Computed values

With PET-OMAD-S (machine-learned potential), we obtain for monoclinic In4N2PAs in Pm (+4.5% shear strain between [010] and [001]) (remark: without LO-TO splitting) an ω_max(Γ) of 485 1/cm.